Computed values

When a neutral H interstitial in La2Sb (space group I4/mmm) (30-atom cell, Sb-rich) is calculated with DFT-PBEsol, the defect formation energy is -0.85 eV.

We ran revPBE on a neutral W-on-Ta antisite (site 1 of 2) in orthorhombic ordered TaW0.5Mo0.5C2 (space group Amm2) (24-atom cell, from the pure elements) (remark: doubtful: it includes the strain energy of another functional's geometry) and found that its defect formation energy is -0.04 eV.

When a neutral Ge interstitial in Ge2STe (space group Pm) (32-atom cell, from the pure elements) is calculated with DFT (LDA), the defect formation energy is 1.04 eV.

When neutral interstitial As in monoclinic Ta2Nb4AsP5 (space group Cm) (36-atom cell, from the pure elements) is calculated with DFT-PBEsol (remark: doubtful), the defect formation energy is 4.30 eV.

We ran PET-OMAD-S (machine-learned potential) on a neutral Ag-site vacancy in orthorhombic Pt3Ag (space group Cmmm) (under +0.5% of biaxial strain in the (110) plane, 32-atom cell, Pt-rich) and found that its defect formation energy is 1.15 eV.

We ran DFT-PBEsol on a neutral Sb-on-Al antisite in cubic ordered Al0.75Ga0.25Sb (space group P-43m) (32-atom cell, from the pure elements) and found that its defect formation energy is 1.73 eV.

When a neutral Ti-site vacancy in triclinic TiNbCN (space group P-1) (32-atom cell, from the pure elements) is calculated with DFT-r2SCAN, the defect formation energy is 4.32 eV.

When a neutral P-site vacancy (site 1 of 5) in monoclinic ordered In0.4Ga0.2Al0.4P (space group Cm) (30-atom cell, from the pure elements) is calculated with DFT-r2SCAN, the defect formation energy is 2.75 eV.

When a neutral Pt-site vacancy in tetragonal BaPtSi3 (space group I4mm) (25-atom cell, from the pure elements) is calculated with DFT-PBEsol, the defect formation energy is 3.42 eV.

We ran DFT-PBE on neutral interstitial B in rutile vanadium dioxide (space group P42/mnm) (24-atom cell, V-rich) (remark: doubtful: it includes the strain energy of another functional's geometry) and found that its defect formation energy is -1.69 eV.

We ran DFT-PBE on a neutral Al-site vacancy (site 1 of 3) in trigonal ordered In0.5Al0.5N (space group P3m1) (36-atom cell, from the pure elements) and found that its defect formation energy is 8.29 eV.

When a neutral N-site vacancy in orthorhombic disilicon dinitride oxide (space group Cmc21) (30-atom cell, from the pure elements) is calculated with PBE+D3 (remark: doubtful: it includes the strain energy of another functional's geometry), the defect formation energy is 5.60 eV.